{"formula": "MgCdO2", "sg": "P-4m2, #115", "xc": "MACE-MPA-0+D3(BJ) (machine-learned potential)", "energy of mixing from CdO and MgO in the F-43m structure [meV/atom]": 5.484}